First-principles data

* Zr$_{3}$NbCu$_{2}$ intermetallic (P4/mmm), Sc atom occupying a Nb lattice site (Sc$_\text{Nb}$), on 1 of 4 sublattice sites: r2SCAN unit-cell edge length a 3.211 Å, c 10.81 Å, avg. dopant–NN distance (14 neighbors) 3.180 Å, per-atom volume change ΔV/V$_{0}$ 1.131 %
* Al2NP (P1): HSE06 unit-cell edge length a 3.455 Å, b lattice parameter 5.957 Å, c 6.047 Å, calculated density 2.809 g/cm3, mean nearest-neighbor separation 2.016 Å, average Al nearest-neighbor distance 1.934 Å
* zirconium tungstate (Pmn2$_{1}$), F atom occupying an O lattice site (F$_\text{O}$) (site 4 of 6), on 1 of 32 sublattice sites: HSE06 unit-cell edge length a 5.920 Å, b lattice parameter 7.315 Å, c 9.218 Å, avg. dopant–NN distance 1.914 Å, per-atom volume change ΔV/V$_{0}$ 0.364 %
* Sr2SnO4 (Cmce), K substituting for Sr, 1 in 8: r2SCAN unit-cell edge length a 5.753 Å, b lattice parameter 12.60 Å, c 5.805 Å, avg. dopant–NN distance (8 neighbors) 2.866 Å, per-atom volume change ΔV/V$_{0}$ 1.113 %
* MgZr$_{3}$N (magnesium zirconium nitride) (Pmmm): r2SCAN unit-cell edge length a 3.329 Å, b lattice parameter 4.427 Å, c 6.490 Å
* Cr3Ge (Pm-3n), Ni substituting for Cr, 1 in 24: r2SCAN unit-cell edge length a 4.547 Å, avg. dopant–NN distance (14 neighbors) 2.652 Å, per-atom volume change ΔV/V$_{0}$ 0.054 %
* In$_{3}$Ga$_{3}$SeTe$_{5}$ (Cm), Hg atom occupying a Ga lattice site (Hg$_\text{Ga}$) (site 2 of 3), on 1 of 9 sublattice sites: r2SCAN+D3(BJ) unit-cell edge length a 17.78 Å, b lattice parameter 4.173 Å, c 10.70 Å, avg. dopant–NN distance (4 neighbors) 2.769 Å, per-atom volume change ΔV/V$_{0}$ -0.368 %
* Ga$_{3}$SiCN$_{3}$ (Pm): r2SCAN unit-cell edge length a 5.141 Å, b lattice parameter 3.145 Å, c 5.456 Å
* BeZnSi$_{2}$P$_{4}$ (I$\bar{4}$): r2SCAN unit-cell edge length a 5.239 Å, c 10.35 Å
* RhAu8 (I4/mmm): r2SCAN unit-cell edge length a 8.623 Å, c 4.135 Å, calculated density 18.13 g/cm3, mean nearest-neighbor separation 2.839 Å, closest atom–atom distance 2.826 Å
* ordered In$_{0.5}$Ga$_{0.5}$As (I$\bar{4}$2d): HSE06 unit-cell edge length a 5.905 Å, c 11.73 Å, calculated density 5.432 g/cm3, mean nearest-neighbor separation 2.512 Å, closest atom–atom distance 2.470 Å
* Mg$_{2}$InN (magnesium indium nitride), (11$\bar{2}$0) slab, roughly 8 angstroms thick, using the ordered phase's crystallographic axes: PBEsol unit-cell edge length a 5.559 Å, b lattice parameter 15.11 Å, mean nearest-neighbor separation 2.292 Å, vertical distance between the top and bottom atoms 6.269 Å
* MnPdNi4 (F-43m): PBEsol unit-cell edge length a 6.549 Å
* Ag$_{3}$Cu$_{4}$ intermetallic (I4/mmm): r2SCAN unit-cell edge length a 2.863 Å, c 23.85 Å, calculated density 9.816 g/cm3, mean nearest-neighbor separation 2.584 Å, closest atom–atom distance 2.461 Å
* antiperovskite Ca3SnO (Pm-3m), Na substituting for Ca, 8.33% Na: r2SCAN unit-cell edge length a 4.808 Å, avg. dopant–NN distance (2 neighbors) 2.471 Å, per-atom volume change ΔV/V$_{0}$ -0.592 %
* In2Ga2P3As (Cm), Pb substituting for In (next to 4 P), 1 in 8: r2SCAN unit-cell edge length a 15.17 Å, b lattice parameter 4.055 Å, c 7.025 Å, avg. dopant–NN distance (4 neighbors) 2.678 Å, per-atom volume change ΔV/V$_{0}$ 1.445 %
* RhAl5 (I4/mcm), Ag substituting for Rh, 12.5% Ag: r2SCAN unit-cell edge length a 6.401 Å, c 9.718 Å, avg. dopant–NN distance (10 neighbors) 2.675 Å, per-atom volume change ΔV/V$_{0}$ 0.954 %
* D019 Ti$_{3}$Sn (P6$_{3}$/mmc), Pt atom occupying a Sn lattice site (Pt$_\text{Sn}$), doped with 5.56% platinum: r2SCAN unit-cell edge length a 5.869 Å, c 4.753 Å, avg. dopant–NN distance (12 neighbors) 2.879 Å, per-atom volume change ΔV/V$_{0}$ -0.586 %
* palmierite-type Ba$_{3}$P$_{2}$O$_{8}$, Si atom occupying a P lattice site (Si$_\text{P}$), on 1 of 8 sublattice sites: r2SCAN unit-cell edge length a 5.627 Å, c 21.06 Å, avg. dopant–NN distance (4 neighbors) 1.629 Å, per-atom volume change ΔV/V$_{0}$ 0.509 %
* Sr$_{4}$IrO$_{6}$ (strontium iridium oxide) (R$\bar{3}$c), Cl atom occupying an O lattice site (Cl$_\text{O}$), doped with 4.17% chlorine: r2SCAN unit-cell edge length a 9.836 Å, c 11.96 Å, avg. dopant–NN distance 2.373 Å, per-atom volume change ΔV/V$_{0}$ 2.335 %
* Ti$_{3}$In$_{2}$Se$_{6}$ (titanium indium selenide) (C2/m), Pb atom occupying a Ti lattice site (Pb$_\text{Ti}$) (site 2 of 2), on 1 of 9 sublattice sites: PBEsol unit-cell edge length a 6.324 Å, b lattice parameter 10.98 Å, c 7.753 Å, avg. dopant–NN distance (6 neighbors) 2.860 Å, per-atom volume change ΔV/V$_{0}$ 3.329 %
* MnCoGe (manganese cobalt germanide) (P6$_{3}$/mmc), vanadium atom occupying a Mn lattice site, doped with 16.7% vanadium: PBEsol (remark: doubtful) unit-cell edge length a 4.030 Å, c 5.027 Å, avg. dopant–NN distance (14 neighbors) 2.629 Å, per-atom volume change ΔV/V$_{0}$ 0.614 %
* SrIr$_{2}$B$_{2}$ (strontium iridium boride) (Fddd), Ga atom occupying a B lattice site (Ga$_\text{B}$), on 1 of 12 sublattice sites: r2SCAN unit-cell edge length a 6.099 Å, b lattice parameter 9.494 Å, c 10.89 Å, avg. dopant–NN distance (4 neighbors) 2.377 Å, per-atom volume change ΔV/V$_{0}$ 3.065 %
* ZnSb$_{2}$ (zinc antimonide) (P2$_{1}$/c): HSE06 unit-cell edge length a 10.18 Å, b lattice parameter 8.532 Å, c 8.882 Å, calculated density 5.451 g/cm3, mean nearest-neighbor separation 2.659 Å, lattice parameter β (conventional cell) 102.6 deg
* Sc4ZrCu (P4/mmm): r2SCAN unit-cell edge length a 3.202 Å, c 12.95 Å
* Mo$_{4}$Cr$_{5}$ intermetallic (I4/mmm): r2SCAN unit-cell edge length a 8.958 Å, c 2.999 Å
* ZnSn$_{4}$ intermetallic (Ccce): r2SCAN unit-cell edge length a 6.422 Å, b lattice parameter 12.01 Å, c 6.569 Å, calculated density 7.084 g/cm3, mean nearest-neighbor separation 2.881 Å, closest atom–atom distance 2.881 Å
* BaPtZn (P63/mmc), Al substituting for Zn, 6.25% Al: r2SCAN unit-cell edge length a 4.420 Å, c 18.56 Å, avg. dopant–NN distance (3 neighbors) 2.471 Å, per-atom volume change ΔV/V$_{0}$ 0.395 %
* TaV2W3 (P4/mmm): r2SCAN unit-cell edge length a 3.123 Å, c 9.378 Å
* chalcopyrite magnesium silicon diphosphide (I$\bar{4}$2d), Sc atom occupying a Mg lattice site (Sc$_\text{Mg}$), on 1 of 16 sublattice sites: r2SCAN unit-cell edge length a 5.742 Å, c 10.14 Å, avg. dopant–NN distance (4 neighbors) 2.583 Å, per-atom volume change ΔV/V$_{0}$ 0.147 %
* Rh$_{2}$PdCu$_{9}$ intermetallic (P4/mmm), Au atom occupying a Cu lattice site (Au$_\text{Cu}$) (site 3 of 4), on 1 of 36 sublattice sites: r2SCAN unit-cell edge length a 3.680 Å, c 10.95 Å, avg. dopant–NN distance (12 neighbors) 2.652 Å, per-atom volume change ΔV/V$_{0}$ 1.108 %
* V2Se3 (P21/m): r2SCAN unit-cell edge length a 6.417 Å, b lattice parameter 3.358 Å, c 8.867 Å